Relaxed structures from a DFT study of interstitial He at the 90° Shockley partial in Ge (Fd-3m)

They can include metastable forms and reference structures, such as a clean host or a free molecule. Learned potentials proposed many of the starting structures, and made any amorphous part.

The defect in the dipole's cell (Ge576He), relaxed in r2SCAN:
577
Lattice="19.6782 -19.7375 0.0104 21.9969 19.7375 -0.0297 0 0 16.0607" pbc="T T T"
Ge 20.505 -16.856 0.014
Ge 22.786 -16.019 0.013
Ge 15.739 -13.561 0.012
Ge 22.696 -13.561 0.009
Ge 18.056 -12.735 0.013
Ge 24.974 -12.696 0.007
Ge 11.011 -10.291 0.015
Ge 18.022 -10.268 0.01
Ge 24.947 -10.254 0.004
Ge 20.344 -9.451 0.008
Ge 20.372 -6.988 0.008
Ge 27.267 -6.999 -0.004
Ge 15.733 -6.157 0.002
Ge 22.696 -6.168 0.004
Ge 29.576 -6.202 0.02
Ge 8.611 -6.142 0.009
Ge 29.609 -3.759 0.032
Ge 15.834 -3.687 0.003
Ge 22.799 -3.706 0.006
Ge 3.827 -2.877 0.02
Ge 18.207 -2.878 0.002
Ge 25.13 -2.886 -0.001
Ge 18.521 -0.425 0.01
Ge 1.126 0.415 0.03
Ge 20.856 0.418 -0.01
Ge 35.537 2.823 0.008
Ge 7.673 2.917 -0.005
Ge 21.154 2.87 0.001
Ge 14.358 3.02 0.016
Ge 30.632 3.601 0.042
Ge 23.503 3.7 -0.001
Ge 37.836 3.71 -0.003
Ge 16.661 3.766 0.003
Ge 30.655 6.098 0.016
Ge 16.722 6.202 0.006
Ge 23.612 6.162 -0.002
Ge 33.004 6.942 -0.011
Ge 19.027 7.007 -0.002
Ge 25.954 6.973 -0.001
Ge 25.983 9.443 -0.003
Ge 12.159 9.456 -0.014
Ge 19.047 9.455 0.001
Ge 14.458 10.255 0.023
Ge 21.35 10.282 -0.008
Ge 28.316 10.262 0.009
Ge 21.313 12.739 -0.01
Ge 28.289 12.74 -0.005
Ge 16.718 13.509 -0.016
Ge 23.618 13.565 -0.012
Ge 23.521 16.025 -0.014
Ge 18.892 16.836 -0.017
Ge 31.916 -2.979 0.148
Ge 3.493 -0.413 0.081
Ge 7.949 0.449 0.071
Ge 14.431 12.687 0.057
Ge 13.925 0.642 0.274
Ge 32.479 -0.633 0.673
Ge 11.605 0.649 1.304
Ge 34.788 -0.626 1.72
Ge 11.044 3.002 1.841
Ge 12.198 -6.08 1.943
Ge 12.233 -3.575 1.874
Ge 24.333 0.403 1.943
Ge 8.717 7.066 1.937
Ge 17.051 -16.853 2.023
Ge 19.344 -16.014 2.024
Ge 19.237 -13.557 2.018
Ge 26.125 -13.528 1.999
Ge 14.508 -12.793 2.018
Ge 21.539 -12.732 2.015
Ge 14.503 -10.296 2.01
Ge 21.503 -10.275 2.012
Ge 28.377 -10.251 1.983
Ge 16.842 -9.462 2.019
Ge 30.691 -9.499 2.003
Ge 9.839 -9.434 2.025
Ge 23.806 -9.441 2.013
Ge 30.684 -7.081 2.011
Ge 16.875 -6.982 2.022
Ge 23.833 -6.99 2.011
Ge 9.844 -6.925 2.012
Ge 19.22 -6.17 2.018
Ge 26.143 -6.174 2.005
Ge 5.032 -3.687 2.033
Ge 19.325 -3.702 2.022
Ge 26.233 -3.721 2.008
Ge 35.217 -3.016 2.007
Ge 21.674 -2.876 2.011
Ge 28.545 -2.918 2.046
Ge 7.354 -2.826 2.043
Ge 14.678 -2.815 1.987
Ge 28.799 -0.457 1.964
Ge 21.962 -0.421 1.993
Ge 17.491 0.425 2.039
Ge 39.365 0.42 1.984
Ge 4.265 2.886 2.014
Ge 17.719 2.882 2.015
Ge 24.654 2.857 1.996
Ge 34.176 3.534 2
Ge 27.048 3.644 1.998
Ge 20.042 3.706 2.011
Ge 6.509 3.768 1.98
Ge 13.273 3.898 1.997
Ge 27.13 6.127 1.996
Ge 34.163 6.056 1.992
Ge 20.147 6.163 2.007
Ge 13.3 6.303 2.01
Ge 29.492 6.926 2.038
Ge 15.609 7.036 2.014
Ge 22.467 6.994 2.004
Ge 29.507 9.43 2.015
Ge 15.611 9.463 2.026
Ge 22.499 9.457 2.003
Ge 17.903 10.282 2.008
Ge 24.821 10.28 2.001
Ge 17.863 12.726 2.006
Ge 24.794 12.747 1.999
Ge 20.15 13.556 1.999
Ge 27.114 13.581 2.002
Ge 20.049 16.007 1.99
Ge 22.327 16.847 1.991
Ge 22.014 19.309 2
Ge 32.968 -6.278 2.101
Ge 15.177 -0.384 2.085
Ge 4.668 0.434 2.087
Ge 31.715 2.765 2.114
Ge 32.95 -3.853 2.158
Ge 7.083 -0.355 2.196
Ge 31.096 0.355 2.412
Ge 11.741 -0.356 3.607
Ge 35.756 0.353 3.826
Ge 11.13 -2.764 3.909
Ge 38.172 -0.437 3.934
Ge 27.662 0.378 3.943
Ge 9.888 3.853 3.861
Ge 9.874 6.276 3.921
Ge 20.516 -16.851 4.031
Ge 22.793 -16.01 4.031
Ge 15.729 -13.582 4.02
Ge 22.692 -13.56 4.023
Ge 18.05 -12.75 4.022
Ge 24.979 -12.729 4.016
Ge 11.007 -10.302 4.027
Ge 18.023 -10.283 4.021
Ge 24.94 -10.286 4.015
Ge 20.344 -9.46 4.019
Ge 27.232 -9.468 3.998
Ge 13.335 -9.427 4.008
Ge 20.376 -6.999 4.019
Ge 27.234 -7.041 4.01
Ge 13.351 -6.922 3.985
Ge 29.544 -6.311 4.014
Ge 22.696 -6.168 4.017
Ge 8.681 -6.054 4.03
Ge 15.713 -6.13 4.027
Ge 29.57 -3.906 4.028
Ge 36.331 -3.769 4.041
Ge 22.8 -3.711 4.014
Ge 15.788 -3.648 4.035
Ge 8.669 -3.533 4.023
Ge 3.797 -2.887 4.03
Ge 18.182 -2.863 4.03
Ge 25.122 -2.887 4.01
Ge 3.474 -0.423 4.036
Ge 25.347 -0.43 3.988
Ge 1.147 0.424 4.009
Ge 20.87 0.416 4.036
Ge 28.164 2.81 4.039
Ge 35.49 2.825 3.98
Ge 14.294 2.908 3.981
Ge 21.164 2.871 4.016
Ge 7.622 3.016 4.014
Ge 16.607 3.712 4.018
Ge 23.513 3.698 4.005
Ge 37.812 3.686 3.989
Ge 16.699 6.166 4.02
Ge 23.622 6.166 4.006
Ge 32.999 6.925 4.01
Ge 19.009 6.984 4.012
Ge 25.968 6.98 4.001
Ge 12.161 7.071 4.015
Ge 19.036 9.436 4.011
Ge 12.154 9.489 4.022
Ge 26.002 9.46 4.003
Ge 14.466 10.247 4.041
Ge 21.339 10.271 4.011
Ge 28.34 10.297 4.013
Ge 21.304 12.728 4.008
Ge 28.336 12.794 4.005
Ge 16.717 13.525 4.023
Ge 23.606 13.554 4.004
Ge 23.5 16.011 3.998
Ge 18.898 16.848 3.997
Ge 18.498 -0.409 4.087
Ge 14.035 0.447 4.063
Ge 30.61 3.575 4.148
Ge 30.645 6.081 4.079
Ge 14.447 12.669 4.075
Ge 31.796 -3.003 4.182
Ge 8.049 0.627 4.3
Ge 31.234 -0.65 4.718
Ge 10.359 0.64 5.341
Ge 28.915 -0.648 5.752
Ge 39.348 0.41 5.94
Ge 10.922 2.981 5.87
Ge 17.02 -16.863 6.031
Ge 19.322 -16.028 6.035
Ge 19.225 -13.568 6.034
Ge 26.124 -13.512 6.038
Ge 14.554 -12.741 6.027
Ge 21.53 -12.743 6.032
Ge 14.528 -10.262 6.013
Ge 21.493 -10.286 6.03
Ge 28.385 -10.26 6.001
Ge 23.796 -9.459 6.022
Ge 30.685 -9.463 6.037
Ge 9.837 -9.442 6.036
Ge 16.861 -9.446 6.025
Ge 16.891 -6.977 6.022
Ge 23.816 -7.012 6.025
Ge 30.679 -7.043 6.046
Ge 9.843 -6.936 6.033
Ge 19.233 -6.167 6.025
Ge 26.121 -6.207 6.018
Ge 12.191 -6.09 6.009
Ge 26.181 -3.771 6.022
Ge 5.013 -3.709 6.027
Ge 19.341 -3.705 6.024
Ge 12.22 -3.587 5.984
Ge 28.484 -3.026 6.009
Ge 21.689 -2.875 6.023
Ge 35.168 -2.92 6.028
Ge 7.316 -2.822 6.019
Ge 34.889 -0.451 5.951
Ge 21.983 -0.422 6.035
Ge 24.318 0.421 6.017
Ge 4.272 2.899 6.027
Ge 17.704 2.874 6.029
Ge 24.635 2.874 6.023
Ge 13.233 3.742 5.998
Ge 20.036 3.699 6.02
Ge 27.008 3.685 6.022
Ge 34.316 3.666 6.024
Ge 6.521 3.792 6.042
Ge 34.232 6.142 6.013
Ge 13.268 6.187 6.006
Ge 20.143 6.16 6.02
Ge 27.111 6.156 6.021
Ge 8.733 7.045 5.956
Ge 15.574 6.991 6.028
Ge 22.468 6.984 6.015
Ge 15.594 9.431 6.044
Ge 22.498 9.447 6.015
Ge 29.497 9.453 6.029
Ge 17.895 10.249 6.019
Ge 24.82 10.266 6.013
Ge 17.867 12.691 6.015
Ge 24.788 12.734 6.009
Ge 20.146 13.557 6.013
Ge 27.105 13.563 6.01
Ge 20.055 16.015 6.009
Ge 22.337 16.852 6.007
Ge 22.036 19.319 5.98
Ge 32.976 -6.265 6.088
Ge 32.951 -3.843 6.142
Ge 14.632 -2.814 6.068
Ge 6.802 -0.384 6.128
Ge 4.499 0.432 6.067
Ge 17.319 0.43 6.096
Ge 31.992 2.8 6.136
Ge 29.466 6.964 6.052
Ge 14.893 -0.346 6.203
Ge 32.61 0.386 6.435
Ge 10.228 -0.389 7.62
Ge 10.85 -2.801 7.916
Ge 27.946 0.341 7.853
Ge 36.038 0.382 7.924
Ge 9.89 3.841 7.911
Ge 20.507 -16.855 8.044
Ge 22.787 -16.018 8.042
Ge 15.738 -13.563 8.041
Ge 22.696 -13.56 8.039
Ge 18.056 -12.735 8.043
Ge 24.975 -12.694 8.037
Ge 11.009 -10.294 8.045
Ge 18.023 -10.268 8.039
Ge 24.948 -10.252 8.033
Ge 13.346 -9.453 8.023
Ge 20.345 -9.449 8.037
Ge 27.25 -9.435 8.008
Ge 13.377 -6.964 8
Ge 20.375 -6.987 8.038
Ge 27.269 -6.996 8.025
Ge 15.732 -6.158 8.032
Ge 22.699 -6.164 8.034
Ge 29.576 -6.195 8.048
Ge 8.611 -6.142 8.038
Ge 36.32 -3.794 8.011
Ge 8.527 -3.666 8.027
Ge 15.833 -3.688 8.033
Ge 22.804 -3.702 8.036
Ge 18.206 -2.878 8.032
Ge 25.136 -2.879 8.027
Ge 18.52 -0.425 8.04
Ge 25.519 -0.434 7.961
Ge 38.341 -0.435 7.985
Ge 20.855 0.418 8.021
Ge 28.21 2.81 7.985
Ge 35.529 2.821 8.032
Ge 7.673 2.917 8.025
Ge 21.152 2.871 8.032
Ge 14.358 3.02 8.047
Ge 23.499 3.702 8.03
Ge 37.831 3.709 8.024
Ge 16.661 3.766 8.034
Ge 30.652 6.089 8.042
Ge 16.721 6.203 8.036
Ge 23.61 6.164 8.029
Ge 9.866 6.262 7.965
Ge 33 6.937 8.018
Ge 12.165 7.034 8.008
Ge 19.027 7.008 8.029
Ge 25.952 6.976 8.03
Ge 25.982 9.445 8.027
Ge 12.16 9.454 8.015
Ge 19.047 9.456 8.031
Ge 21.35 10.282 8.023
Ge 28.315 10.264 8.037
Ge 21.313 12.74 8.021
Ge 28.288 12.742 8.024
Ge 16.719 13.508 8.014
Ge 23.618 13.565 8.019
Ge 23.521 16.025 8.016
Ge 18.892 16.835 8.014
Ge 29.61 -3.749 8.057
Ge 3.827 -2.876 8.05
Ge 3.493 -0.413 8.111
Ge 1.127 0.415 8.06
Ge 7.949 0.449 8.101
Ge 30.623 3.584 8.067
Ge 14.458 10.255 8.052
Ge 14.432 12.688 8.086
Ge 31.919 -2.983 8.185
Ge 13.925 0.642 8.305
Ge 32.477 -0.64 8.718
Ge 11.605 0.65 9.334
Ge 34.791 -0.629 9.753
Ge 12.233 -3.575 9.904
Ge 11.043 3.002 9.871
Ge 17.052 -16.852 10.049
Ge 19.237 -13.556 10.047
Ge 26.125 -13.528 10.028
Ge 14.508 -12.792 10.047
Ge 21.539 -12.731 10.044
Ge 14.504 -10.295 10.04
Ge 21.504 -10.274 10.041
Ge 28.377 -10.252 10.012
Ge 16.842 -9.461 10.049
Ge 30.692 -9.501 10.03
Ge 23.807 -9.44 10.042
Ge 30.684 -7.084 10.035
Ge 23.833 -6.989 10.041
Ge 9.844 -6.923 10.041
Ge 19.22 -6.169 10.047
Ge 26.143 -6.172 10.034
Ge 12.198 -6.08 9.972
Ge 26.235 -3.719 10.037
Ge 35.219 -3.018 10.039
Ge 21.675 -2.875 10.04
Ge 14.678 -2.814 10.017
Ge 28.805 -0.453 9.992
Ge 21.966 -0.42 10.021
Ge 24.339 0.405 9.97
Ge 39.367 0.42 10.016
Ge 4.264 2.886 10.044
Ge 17.719 2.882 10.046
Ge 24.657 2.859 10.025
Ge 34.178 3.533 10.027
Ge 27.05 3.648 10.012
Ge 20.042 3.706 10.042
Ge 6.509 3.767 10.01
Ge 13.273 3.898 10.028
Ge 27.13 6.131 10.026
Ge 34.164 6.056 10.021
Ge 20.147 6.164 10.037
Ge 13.3 6.303 10.041
Ge 15.609 7.036 10.044
Ge 22.467 6.994 10.036
Ge 8.717 7.065 9.967
Ge 29.507 9.433 10.041
Ge 22.499 9.457 10.034
Ge 17.903 10.282 10.039
Ge 24.821 10.28 10.032
Ge 17.863 12.725 10.037
Ge 24.794 12.747 10.03
Ge 20.151 13.556 10.03
Ge 27.114 13.582 10.032
Ge 20.049 16.006 10.021
Ge 22.328 16.847 10.022
Ge 22.015 19.309 10.031
Ge 19.344 -16.014 10.052
Ge 9.84 -9.433 10.054
Ge 16.875 -6.982 10.052
Ge 32.969 -6.281 10.132
Ge 5.032 -3.687 10.064
Ge 19.326 -3.702 10.051
Ge 28.547 -2.916 10.074
Ge 7.354 -2.826 10.073
Ge 15.178 -0.384 10.115
Ge 4.668 0.434 10.118
Ge 17.492 0.425 10.069
Ge 31.718 2.762 10.141
Ge 29.492 6.931 10.062
Ge 15.611 9.463 10.056
Ge 32.953 -3.858 10.193
Ge 7.083 -0.355 10.226
Ge 31.096 0.351 10.46
Ge 11.741 -0.356 11.638
Ge 11.13 -2.763 11.94
Ge 35.758 0.354 11.857
Ge 9.887 3.853 11.892
Ge 15.731 -13.58 12.049
Ge 24.978 -12.731 12.046
Ge 24.938 -10.288 12.045
Ge 20.344 -9.46 12.049
Ge 27.231 -9.471 12.027
Ge 13.339 -9.422 12.038
Ge 20.376 -6.998 12.049
Ge 27.232 -7.045 12.039
Ge 13.353 -6.918 12.015
Ge 29.544 -6.321 12.039
Ge 22.695 -6.168 12.047
Ge 29.573 -3.919 12.049
Ge 22.799 -3.711 12.043
Ge 25.121 -2.887 12.039
Ge 25.35 -0.428 12.017
Ge 38.172 -0.437 11.965
Ge 1.147 0.424 12.04
Ge 27.664 0.381 11.972
Ge 35.499 2.827 12.004
Ge 14.294 2.909 12.012
Ge 21.167 2.871 12.046
Ge 7.622 3.016 12.044
Ge 16.607 3.713 12.049
Ge 23.518 3.697 12.036
Ge 37.818 3.688 12.015
Ge 23.624 6.165 12.037
Ge 9.873 6.276 11.951
Ge 33.009 6.937 12.038
Ge 19.009 6.984 12.043
Ge 25.97 6.979 12.033
Ge 12.161 7.071 12.045
Ge 19.036 9.436 12.041
Ge 26.003 9.46 12.034
Ge 21.339 10.27 12.042
Ge 28.341 10.297 12.043
Ge 21.304 12.728 12.038
Ge 28.337 12.794 12.035
Ge 23.606 13.553 12.035
Ge 23.501 16.011 12.029
Ge 18.898 16.848 12.028
Ge 20.514 -16.851 12.06
Ge 22.792 -16.011 12.061
Ge 22.691 -13.561 12.053
Ge 18.051 -12.749 12.052
Ge 11.012 -10.294 12.057
Ge 18.023 -10.282 12.05
Ge 8.682 -6.054 12.06
Ge 15.715 -6.127 12.057
Ge 36.331 -3.77 12.073
Ge 15.789 -3.646 12.065
Ge 8.669 -3.532 12.053
Ge 3.797 -2.887 12.061
Ge 18.184 -2.862 12.06
Ge 3.474 -0.423 12.066
Ge 18.501 -0.409 12.117
Ge 14.035 0.447 12.094
Ge 20.874 0.416 12.065
Ge 28.172 2.828 12.051
Ge 30.654 6.105 12.101
Ge 16.699 6.166 12.051
Ge 12.153 9.489 12.052
Ge 14.466 10.245 12.071
Ge 14.448 12.666 12.106
Ge 16.717 13.524 12.055
Ge 31.799 -3.009 12.216
Ge 30.634 3.613 12.164
Ge 8.049 0.627 12.33
Ge 31.209 -0.67 12.766
Ge 10.359 0.64 13.372
Ge 28.867 -0.728 13.779
Ge 10.922 2.981 13.9
Ge 14.533 -10.254 14.044
Ge 28.385 -10.262 14.031
Ge 26.111 -6.224 14.048
Ge 12.192 -6.088 14.04
Ge 12.221 -3.585 14.015
Ge 28.465 -3.09 14.037
Ge 7.316 -2.822 14.049
Ge 34.879 -0.45 13.978
Ge 24.319 0.42 14.048
Ge 39.348 0.41 13.971
Ge 13.233 3.743 14.028
Ge 13.268 6.188 14.037
Ge 34.242 6.159 14.043
Ge 8.732 7.044 13.986
Ge 22.469 6.983 14.046
Ge 22.499 9.446 14.046
Ge 24.821 10.265 14.044
Ge 17.867 12.691 14.047
Ge 24.788 12.733 14.04
Ge 20.146 13.556 14.044
Ge 27.106 13.562 14.041
Ge 20.055 16.015 14.039
Ge 22.337 16.852 14.038
Ge 22.036 19.319 14.011
Ge 17.02 -16.863 14.062
Ge 19.322 -16.029 14.066
Ge 19.224 -13.569 14.064
Ge 26.123 -13.512 14.069
Ge 14.563 -12.73 14.057
Ge 21.528 -12.746 14.062
Ge 21.489 -10.29 14.061
Ge 23.792 -9.467 14.053
Ge 30.684 -9.465 14.068
Ge 9.839 -9.44 14.067
Ge 16.865 -9.442 14.056
Ge 16.893 -6.973 14.053
Ge 23.807 -7.022 14.056
Ge 30.678 -7.045 14.075
Ge 9.844 -6.935 14.064
Ge 32.976 -6.27 14.119
Ge 19.234 -6.165 14.055
Ge 26.158 -3.792 14.052
Ge 5.014 -3.71 14.058
Ge 19.342 -3.704 14.054
Ge 21.689 -2.874 14.053
Ge 35.166 -2.918 14.058
Ge 14.633 -2.813 14.098
Ge 21.985 -0.422 14.065
Ge 4.499 0.432 14.098
Ge 17.321 0.43 14.126
He 29.713 1.676 14.051
Ge 4.271 2.899 14.058
Ge 17.706 2.875 14.059
Ge 24.643 2.873 14.053
Ge 20.038 3.698 14.05
Ge 27.019 3.681 14.054
Ge 34.356 3.688 14.055
Ge 6.521 3.791 14.073
Ge 20.144 6.16 14.05
Ge 27.116 6.153 14.052
Ge 15.574 6.99 14.059
Ge 29.47 6.967 14.081
Ge 15.593 9.43 14.076
Ge 29.498 9.455 14.059
Ge 17.895 10.248 14.05
Ge 32.952 -3.849 14.174
Ge 6.802 -0.384 14.159
Ge 14.894 -0.345 14.233
Ge 32.043 2.851 14.164
Ge 32.604 0.408 14.454
Ge 10.228 -0.389 15.651
Ge 10.85 -2.801 15.946
Ge 27.926 0.315 15.886
Ge 36.034 0.382 15.949
Ge 9.89 3.841 15.942
Ge 27.249 -9.438 16.039
Ge 13.378 -6.962 16.031
Ge 36.319 -3.793 16.04
Ge 25.507 -0.443 15.997
Ge 38.338 -0.435 16.013
Ge 28.205 2.804 16.036
Ge 9.866 6.262 15.996
Ge 12.165 7.035 16.039
Ge 13.348 -9.45 16.054
Ge 8.527 -3.666 16.058
